Computed values

the reaction Ru(EtCp)(dmpd)* → Ru(EtCp)* + dmpd* on Ru(10-15) precovered with 1.2 dmpd per nm² (1.69 nm² cell, dmpd: 2,4-dimethylpentadienyl) was studied in harmonic transition-state theory on r2SCAN+rVV10//rev-vdW-DF2 (remark: the same calculation in rev-vdW-DF2 missed its lab check on clean surfaces' barriers; may be too fast, as any rise to the separated fragments isn't counted), where its log10(k_f/s⁻¹) at 200 °C equals 11.2, its log10(k_f/s⁻¹) at 300 °C equals 11.6, its log10(k_f/s⁻¹) at 400 °C equals 11.8 and its log10(s_r) at 300 °C, with s_r the reactive sticking coefficient without blocking by the layer equals 0.0. Within harmonic transition-state theory on optB88-vdW//rev-vdW-DF2, the reaction MoH2(EtCp)2* → MoH(EtCp)2* + H* on Mo(110) precovered with 9.1 H per nm² (1.75 nm² cell) (remark: the same calculation in rev-vdW-DF2 missed its lab check on clean surfaces' barriers; an adsorbate's ring lies on the surface, and has nearly left its metal; may be too fast, as any rise to the separated fragments isn't counted) is found to have a log10(k_f/s⁻¹) at 200 °C of 10.3, a log10(k_f/s⁻¹) at 300 °C of 10.8 and a log10(k_f/s⁻¹) at 400 °C of 11.1. the reaction IrCp(CO)2* + O* → IrCp(CO)* + CO2* on Ir(211) precovered with 7.7 O per nm² (1.82 nm² of surface per periodic cell) was studied in harmonic transition-state theory on rev-vdW-DF2 (remark: this method missed its lab check on clean surfaces' barriers; an adsorbed state may be short-lived; the barrier may be too low, as DFT didn't follow the whole path; DFT didn't follow the whole path; may be too fast, as any rise to the separated fragments isn't counted), where its log10 of the forward rate coefficient in s⁻¹ per surface site at 200 °C, for unit coverages of the reactants equals -6.5, its log10 of the forward rate coefficient in s⁻¹ per surface site at 300 °C, for unit coverages of the reactants equals -3.1 and its log10 of the forward rate coefficient in s⁻¹ per surface site at 400 °C, for unit coverages of the reactants equals -0.7. dissociation of adsorbed cyclo[CCH2CHCHCCHCHCH] into cyclo[CCHCHCHCCHCHCH]* and H* on Rh(100) was studied in harmonic transition-state theory on r2SCAN+rVV10//rev-vdW-DF2 (remark: the same calculation in rev-vdW-DF2 missed its lab check on barriers), where its log10(k_f/s⁻¹) at 200 °C equals 9.1, its log10(k_f/s⁻¹) at 300 °C equals 9.8, its log10(k_f/s⁻¹) at 400 °C equals 10.3 and its log10 of the site-normalized backward rate constant in s⁻¹ at unit coverages, 300 °C equals 6.6. TaBr* dissociation to Ta* + Br* on Ta-precovered (17.9 nm⁻²) Al-terminated Al3Ta(110) (1.4 nm² of surface per periodic cell) was studied in harmonic transition-state theory on optB88-vdW//rev-vdW-DF2 (remark: the same calculation in rev-vdW-DF2 missed its lab check on clean surfaces' barriers), where its log10(k_f/s⁻¹) at 200 °C equals 11.7, its log10(k_f/s⁻¹) at 300 °C equals 11.8, its log10(k_f/s⁻¹) at 400 °C equals 11.9 and its log10 of the site-normalized backward rate constant in s⁻¹ at unit coverages, 300 °C equals 9.2. the reaction CH3O* → CH3* + O* on Al-terminated NiAl(100) was studied in harmonic transition-state theory on RPBE//rev-vdW-DF2, where its log10(k_f/s⁻¹) at 200 °C equals -1.1, its log10(k_f/s⁻¹) at 300 °C equals 1.5, its log10(k_f/s⁻¹) at 400 °C equals 3.4 and its log10 of the site-normalized backward rate constant in s⁻¹ at unit coverages, 300 °C equals -10.9. Within harmonic transition-state theory on rev-vdW-DF2, the elementary step AlH(CH3)2Cl* → Al(CH3)2Cl* + H* at the Al/Ru-terminated (110) surface of RuAl (remark: this method missed its lab check on barriers; the saddle is mainly another motion than the bond's breaking; further bonds break past the saddle) is found to have a log10(k_f/s⁻¹) at 200 °C of 12.1, a log10(k_f/s⁻¹) at 300 °C of 12.3, a log10(k_f/s⁻¹) at 400 °C of 12.3 and a log10 of the site-normalized backward rate constant in s⁻¹ at unit coverages, 300 °C of 7.6. the reaction MoCl4* + SiI3* → MoCl3* + SiClI3* on Mo/Si-terminated tetragonal MoSi2(110) was studied in harmonic transition-state theory on r2SCAN+rVV10//rev-vdW-DF2 (remark: the same calculation in rev-vdW-DF2 missed its lab check on barriers), where its log10 of the forward rate coefficient in s⁻¹ per surface site at 200 °C, for unit coverages of the reactants equals -1.3, its log10 of the forward rate coefficient in s⁻¹ per surface site at 300 °C, for unit coverages of the reactants equals 1.3, its log10 of the forward rate coefficient in s⁻¹ per surface site at 400 °C, for unit coverages of the reactants equals 3.0 and its log10 of the site-normalized backward rate constant in s⁻¹ at unit coverages, 300 °C equals 8.2. the reaction Cu(Cp)* → Cu* + (Cp)* on Al/Cu-terminated η2-CuAl(001) (axes b < c < a) was studied in harmonic transition-state theory on optB88-vdW//rev-vdW-DF2 (remark: the same calculation in rev-vdW-DF2 missed its lab check on barriers), where its log10(k_f/s⁻¹) at 200 °C equals 8.6, its log10(k_f/s⁻¹) at 300 °C equals 9.2, its log10(k_f/s⁻¹) at 400 °C equals 9.6 and its log10 of the site-normalized backward rate constant in s⁻¹ at unit coverages, 300 °C equals 9.0. Within harmonic transition-state theory on rev-vdW-DF2, the surface reaction CH3CHCH2(a) → CH3CHCH(a) + H(a) on the Si termination of CoSi2(111) in the presence of 16.1 preadsorbed Si atoms per nm² (1.12 nm² of surface per periodic cell) (remark: this method missed its lab check on clean surfaces' barriers; the barrier may be too high, as the path starts above the reactants' lowest state) is found to have a log10(k_f/s⁻¹) at 200 °C of -1.8, a log10(k_f/s⁻¹) at 300 °C of 1.1, a log10(k_f/s⁻¹) at 400 °C of 3.1, a log10 of the site-normalized backward rate constant in s⁻¹ at unit coverages, 300 °C of 1.4 and a log10 of the probability of reaction per surface impingement from the gas at 300 °C of -6.7. the reaction Cu(P(CH3)3)(acac)* → Cu(P(CH3)3)* + acac* on Al-terminated θ-CuAl2(001) precovered with 16.4 H per nm² (1.83 nm² cell, acac: acetylacetonate) was studied in harmonic transition-state theory on r2SCAN+rVV10//rev-vdW-DF2 (remark: the same calculation in rev-vdW-DF2 missed its lab check on clean surfaces' barriers; the surface itself rearranges; a bond is so stretched that an adsorbate may be little more than its pieces; the layer rearranges into a higher form than its reference, and a lower one may exist; an adsorbed state may be short-lived; it may split as it lands; may include a further rebuilding of the surface; may be too fast, as any rise to the separated fragments isn't counted; further bonds break past the saddle), where its log10(k_f/s⁻¹) at 200 °C equals 11.9, its log10(k_f/s⁻¹) at 300 °C equals 12.1 and its log10(k_f/s⁻¹) at 400 °C equals 12.3. Within harmonic transition-state theory on optB88-vdW//rev-vdW-DF2, the elementary step Al(C2H5)3Cl* + * → Al(C2H5)2Cl* + C2H5* on Al-terminated Ni2Al3(10-11) (remark: the same calculation in rev-vdW-DF2 missed its lab check on barriers) is found to have a log10(k_f/s⁻¹) at 200 °C of 9.2, a log10(k_f/s⁻¹) at 300 °C of 9.8, a log10(k_f/s⁻¹) at 400 °C of 10.3 and a log10 of the site-normalized backward rate constant in s⁻¹ at unit coverages, 300 °C of 2.4. Within harmonic transition-state theory on optB88-vdW//rev-vdW-DF2, the elementary step HCO* → CH* + O* on D0₂₃-type ZrAl3(110) with Al termination (remark: the same calculation in rev-vdW-DF2 missed its lab check on barriers) is found to have a log10(k_f/s⁻¹) at 200 °C of 11.2, a log10(k_f/s⁻¹) at 300 °C of 11.6, a log10(k_f/s⁻¹) at 400 °C of 11.9 and a log10 of the site-normalized backward rate constant in s⁻¹ at unit coverages, 300 °C of -7.4.